Compound, Space group, System, Method, Remark, Result, expt.
ordered In0.5Ga0.375Al0.125N, "Pm, no. 6", -, DFT (PBE), -, directional harmonic mean hole mass ⟨1/mh*⟩⁻¹ 0.224 mₑ, -
4H-SZn, -, +1.5% biaxial strain in the (0001) plane, r2SCAN meta-GGA, -, directional harmonic mean hole mass ⟨1/mh*⟩⁻¹ 0.454 mₑ; total energy per atom referenced to zero strain 4.255 meV/atom; average in-plane stress (σxx + σyy)/2 (tensile > 0) 2.412 GPa, unstrained SZn (phase not stated): hole mass 0.57 m_e (weighted average)
Al2N4ScY, "Pmm2, no. 25", -3% uniaxial strain along [100], r2SCAN+rVV10, -, directional harmonic mean hole mass ⟨1/mh*⟩⁻¹ 0.428 mₑ, -
orthorhombic FeS2, -, -, DFT (PBEsol), doubtful, directional harmonic mean hole mass ⟨1/mh*⟩⁻¹ 0.839 mₑ, -
ordered InGa0.5Al0.5O3, "R3, no. 146", +3% uniaxial strain along [0001], DFT (PBE), doubtful, directional harmonic mean hole mass ⟨1/mh*⟩⁻¹ 1.595 mₑ, -
AsBaCaLuO6, "P42/mmc, no. 131", +2% biaxial strain in the (001) plane, DFT (PBE), doubtful, directional harmonic mean hole mass ⟨1/mh*⟩⁻¹ 1.333 mₑ; total energy per atom referenced to zero strain 9.287 meV/atom, -
Al3B4N7, "Cm, no. 8", at 6 GPa, r2SCAN+rVV10, -, directional harmonic mean hole mass ⟨1/mh*⟩⁻¹ 1.107 mₑ, -
Na2Se5Si2, "Cmcm, no. 63", "-2.25% biaxial strain in the (100) plane, other dimensions held", DFT (PBEsol), -, directional harmonic mean hole mass ⟨1/mh*⟩⁻¹ 0.729 mₑ; total energy per atom referenced to zero strain 4.374 meV/atom; average in-plane stress (σxx + σyy)/2 (tensile > 0) -1.032 GPa, -
ordered CdSe0.5S0.25Te0.25, "Pmm2, no. 25", "+3% uniaxial strain along [100], other dimensions held", r2SCAN meta-GGA, doubtful, directional harmonic mean hole mass ⟨1/mh*⟩⁻¹ 0.256 mₑ, -
lonsdaleite (C), P63/mmc, -1% biaxial strain in the (0001) plane, SCC-DFTB (tight binding), -, directional harmonic mean hole mass ⟨1/mh*⟩⁻¹ 0.565 mₑ; total energy per atom referenced to zero strain 5.529 meV/atom; average in-plane stress (σxx + σyy)/2 (tensile > 0) -16.12 GPa, "C (diamond, Fd-3m): hole mass 1.1 m_e (single crystal, 1e+16 carriers per cm³, 300 K, type IIb, p-type, optical)"
perovskite GeMgO3, "Pnma, no. 62", +1% biaxial strain in the (001) plane, DFT-LDA, doubtful, directional harmonic mean hole mass ⟨1/mh*⟩⁻¹ 1.639 mₑ, -
ordered Mg0.5Cd0.25Hg0.25Te, "Cm, no. 8", -1% biaxial strain in the (010) plane, DFT (PBE), -, directional harmonic mean hole mass ⟨1/mh*⟩⁻¹ 0.261 mₑ; total energy per atom referenced to zero strain 1.330 meV/atom; average in-plane stress (σxx + σyy)/2 (tensile > 0) -0.570 GPa, -
AlGaInN3, "Cc, no. 9", -, DFT (PBE), doubtful, directional harmonic mean hole mass ⟨1/mh*⟩⁻¹ 0.431 mₑ, -
ZrSn3S8, -, sheet, DFT (PBEsol), -, directional harmonic mean hole mass ⟨1/mh*⟩⁻¹ 0.349 mₑ, -
Ba3HfO7Ti, "I4mm, no. 107", -, DFT (PBEsol), doubtful, directional harmonic mean hole mass ⟨1/mh*⟩⁻¹ 5.091 mₑ, -
wurtzite AlN, -, -, BLYP, -, directional harmonic mean hole mass ⟨1/mh*⟩⁻¹ 0.715 mₑ, -
GeI3Tl, "R3m, no. 160", -0.8% uniaxial strain along [0001], GLLB-SC, -, directional harmonic mean hole mass ⟨1/mh*⟩⁻¹ 0.203 mₑ, -
Be3HgS4, "Pm, no. 6", at 4.5 GPa, DFT (PBE), -, directional harmonic mean hole mass ⟨1/mh*⟩⁻¹ 0.601 mₑ, -
BiH2O4Y, "Pm, no. 6", -, DFT (PBE), doubtful, directional harmonic mean hole mass ⟨1/mh*⟩⁻¹ 1.905 mₑ, -
ordered Hf0.5Zr0.5SiO4, "I-4m2, no. 119", -1.5% biaxial strain in the (110) plane, DFT (PBE), -, directional harmonic mean hole mass ⟨1/mh*⟩⁻¹ 2.156 mₑ, -
ordered CuTa0.5Nb0.5O3, "R3, no. 146", -, DFT (PBE), -, directional harmonic mean hole mass ⟨1/mh*⟩⁻¹ 2.340 mₑ, -
ordered Na0.5Li0.5NbO3, "R3, no. 146", +2% biaxial strain in the (0001) plane, DFT (PBEsol), -, directional harmonic mean hole mass ⟨1/mh*⟩⁻¹ 3.017 mₑ; total energy per atom referenced to zero strain 5.023 meV/atom; average in-plane stress (σxx + σyy)/2 (tensile > 0) 3.774 GPa, -
ordered ZnS0.25Se0.5Te0.25, "Pmm2, no. 25", -2% uniaxial strain along [100], GLLB-SC, doubtful, directional harmonic mean hole mass ⟨1/mh*⟩⁻¹ 0.300 mₑ, -
ordered W0.5Mo0.5SSe, "P3m1, no. 156", +1% uniaxial strain along [11-20], PBE+D3(BJ), -, directional harmonic mean hole mass ⟨1/mh*⟩⁻¹ 0.743 mₑ; total energy per atom referenced to zero strain 1.091 meV/atom; tension-positive uniaxial stress 1.979 GPa, -
AgGeLiO3, "Pmm2, no. 25", -, DFT (PBE), -, directional harmonic mean hole mass ⟨1/mh*⟩⁻¹ 1.103 mₑ, -
cubic Cl2Sr, -, +2% biaxial strain in the (001) plane, r2SCAN+D3(BJ)-ATM, -, directional harmonic mean hole mass ⟨1/mh*⟩⁻¹ 1.058 mₑ; total energy per atom referenced to zero strain 5.793 meV/atom; average in-plane stress (σxx + σyy)/2 (tensile > 0) 1.605 GPa, -
AlLa2O6Y, "P3m1, no. 156", -, SCAN, -, directional harmonic mean hole mass ⟨1/mh*⟩⁻¹ 3.664 mₑ, -
HgPbTe3Zn, "P3m1, no. 156", -, PBE+D3, -, directional harmonic mean hole mass ⟨1/mh*⟩⁻¹ 0.236 mₑ, -
zinc-blende AsGa, -, -, r2SCAN meta-GGA, -, directional harmonic mean hole mass ⟨1/mh*⟩⁻¹ 0.116 mₑ, hole mass 0.5 m_e (298 K)
ordered Sn0.5Si0.5C, "P63mc, no. 186", -, DFT-LDA, -, directional harmonic mean hole mass ⟨1/mh*⟩⁻¹ 0.483 mₑ, -
In5AlP6, P-4m2, -2.4% uniaxial strain along [001], WC, -, directional harmonic mean hole mass ⟨1/mh*⟩⁻¹ 0.163 mₑ, -
AlBiO6Sc2, "P-6m2, no. 187", -, r2SCAN meta-GGA, -, directional harmonic mean hole mass ⟨1/mh*⟩⁻¹ 0.896 mₑ, -